clean (0001) surface of ruthenium, reaction C8H20NSi* → CH2* + C7H18NSi* at a full inhibitor layer of butyl(dimethylamino)dimethylsilane (bound by SiMe2(nBu)(NMe2) → SiC8H20N* + ½ H2; 1.9 per nm²), 1.57 nm² surface unit cell by transition-state theory on rev-vdW-DF2//r²SCAN+rVV10 (remark: r2SCAN+rVV10 missed its lab check on layers' densities and losses; faster ways of decomposing weren't searched; the product can fall back, so it assumes a further step that takes 1 s; the products may lie far above their lowest places; with estimated vibrations) → log10 of net reaction events per site per second at 150 °C, disregarding competing reactions 4.2, log10 of net reaction events per site per second at 250 °C, disregarding competing reactions 3.3, log10 of net reaction events per site per second at 350 °C, disregarding competing reactions 2.6, log10 of net reaction events per site per second at 450 °C, disregarding competing reactions 2.1
pristine TiN(100), RuO4 adsorbed on a full inhibitor layer of octylphosphonic acid (bound by OctPO3H2 → PC8H18O3* + ½ H2; 5.0 per nm²), less one molecule per cell,, 1.78 nm² surface unit cell by r²SCAN+rVV10 (remark: its electronic state is in doubt) → d(O_mol···H_inh), shortest 1.52 Å, shortest adsorbate–surface O–Ti distance (O of the adsorbate, Ti of the surface) 1.77 Å, height of the precursor Ru atom above the topmost heavy atom of the undisturbed layer -9.0 Å, Bader net charge of the adsorbate -1.70 e
Si0.5Ge0.5(100), with OH on each dimer's Si and H on its Ge, on alternate sides of the row versus amorphous SiO2 with 4.1 OH per nm², initial uptake of MoOCl4 with no inhibitor, precursor pressure of 10 Pa by transition-state theory on optB88-vdW//r²SCAN+rVV10 (no better than guessing on published processes) (remark: r2SCAN+rVV10 missed its lab check on sticking probabilities; first steps on ideal surfaces, not a film's selectivity; one patch of a glass that a learned potential made; the slab has a lower form; this approach missed its lab check on selectivity) → log₁₀ of the hydroxylated SiGe-to-SiO$_2$ uptake rate ratio at 250 °C 1.1, log₁₀ of the hydroxylated SiGe-to-SiO$_2$ uptake rate ratio at 400 °C 1.9, log₁₀ of the hydroxylated SiGe-to-SiO$_2$ uptake rate ratio at 550 °C 2.4
a-HfO$_2$ (6.7 OH/nm²), tetrakis(dimethylamido)hafnium adsorbed on a full inhibitor layer of 1-octanethiol (bound by OctSH + OH* → C8H17S* + H2O; 4.2 per nm²), less one molecule per cell,, in-plane cell area 1.19 nm², pressure of the gas 10 Pa by transition-state theory on optB88-vdW//r²SCAN+rVV10 (remark: not checked against measurements; one patch of a glass that a learned potential made; with estimated vibrations) → lg θ$_{eq}$ for molecular adsorption at 250 °C, with no reactions considered -5.8
bare Cu(111), reaction Hf(MeCp)2Me2 → Hf(MeCp)Me2* + MeCp* (Hf(MeCp)2Me2 = dimethylbis(methylcyclopentadienyl)hafnium), 1.48 nm² cell, gas at 10 Pa by transition-state theory on rev-vdW-DF2//r²SCAN+rVV10 (remark: this method missed its lab check on sticking probabilities; the product can fall back, so it assumes a further step that takes 1 s; the saddle may be that of another motion; with estimated vibrations) → log10 of net reaction events per site per second at 150 °C, disregarding competing reactions -9.6, log10 of net reaction events per site per second at 250 °C, disregarding competing reactions -8.4, log10 of net reaction events per site per second at 350 °C, disregarding competing reactions -8.9, log10 of net reaction events per site per second at 450 °C, disregarding competing reactions -9.6
a-SiO$_2$ (4.1 OH/nm²), reaction O-H* + AlHMe2 → O-AlHMe* + CH4 (AlHMe2 = hydridodimethylaluminium), in-plane cell area 1.45 nm², pressure of the gas 10 Pa by transition-state theory on HSE06-D3(BJ)//r²SCAN+rVV10 (remark: r2SCAN+rVV10 missed its lab check on sticking probabilities; one patch of a glass that a learned potential made; the slab has a lower form) → log10 of net reaction events per site per second at 150 °C, disregarding competing reactions 4.5, log10 of net reaction events per site per second at 250 °C, disregarding competing reactions 4.5, log10 of net reaction events per site per second at 350 °C, disregarding competing reactions 4.4, log10 of net reaction events per site per second at 450 °C, disregarding competing reactions 4.4
(2×1)-O/W(110) with 1/2 ML of O at 3-fold sites, tetrakis(dimethylamido)hafnium adsorbed on a full inhibitor layer of aniline (bound by aniline → C6H6N* + ½ H2; 3.5 per nm²), 1.70 nm² surface unit cell by transition-state theory on r²SCAN+rVV10 (remark: not checked against measurements; with estimated vibrations) → log10(k$_{des}$/s⁻¹) for molecular desorption at 150 °C 12.5
rutile SnO$_2$(110) bearing 4.7 on-top (terminal) OH and 4.7 bridging OH per square nanometre, reaction Ru(tmm)(CO)3 → Ru(tmm)(CO)2* + CO (Ru(tmm)(CO)3 = tricarbonyl(trimethylenemethane)ruthenium), 1.29 nm² surface unit cell by r²SCAN+rVV10 (remark: not checked against measurements; sensitive to the slab's thickness) → final-state energy with products adsorbed, relative to reactants at infinite separation 0.61 eV, reaction energy including product desorption, relative to the separated reactants 0.82 eV, reaction energy for desorption of the gaseous product 0.21 eV
wurtzite-structure (B4) CoO(0001) with 5.7 bridging OH per nm², standing in for the native oxide of cobalt, reaction Si(nPr)(OMe)3 → Si(nPr)(OMe)2* + OMe* (Si(nPr)(OMe)3 = trimethoxy(propyl)silane), 1.40 nm² surface unit cell by HSE06-D3(BJ)//r²SCAN+rVV10 (remark: not checked against measurements) → ΔE$_{rxn}$ (separated reactants → adsorbed products, surface annealed) -2.14 eV
amorphous Si3N4 with 4.3 NH2 and 4.3 NH per nm², carrying the product of RuCpEt(CO)2 → RuC9H10O2* (with new covalent bonds), reaction Ru(C5H5)Et(CO)2* + H2 → RuHEt(CO)2* + CpH, in-plane cell area 1.16 nm², pressure of the gas 10 Pa by transition-state theory on ωB97M-V//r²SCAN+rVV10 (remark: not checked against measurements; its edge-sharing tetrahedra may be unusually reactive; one patch of a glass that a learned potential made; the reference surface relaxed to a lower form; the slab has a lower form) → Arrhenius activation energy for reaction from the adsorbed state (250 °C) 2.12 eV, log k (base 10, k in s⁻¹) for the surface reaction from the adsorbed state at 250 °C -9.2, log10 of the backward rate constant (s⁻¹) at 250 °C 6.9, E$_a$ for desorption of the gaseous product (Arrhenius, 250 °C) 0.65 eV, 250 °C desorption rate constant of the gaseous product, as log10(k/s⁻¹) 11.2, log10 of the reaction probability per surface collision at 250 °C -22.0
a-Al$_2$O$_3$ (7.2 OH/nm²), reaction [C6H5N]H* + InMe3 → [C6H5N]InMe2* + CH4 (InMe3 = trimethylindium) at a full inhibitor layer of aniline (bound by aniline + OH* → C6H6N* + H2O; 4.5 per nm²), less one molecule per cell,, in-plane cell area 1.11 nm², pressure of the gas 10 Pa by transition-state theory on rev-vdW-DF2//r²SCAN+rVV10 (remark: not checked against measurements; one patch of a glass that a learned potential made; the slab has a lower form; with estimated vibrations) → Arrhenius activation energy for reaction from the adsorbed state (250 °C) 1.44 eV, log k (base 10, k in s⁻¹) for the surface reaction from the adsorbed state at 250 °C 0.9, log10 of the backward rate constant (s⁻¹) at 250 °C 0.5, log10 of the reaction probability per surface collision at 250 °C -10.7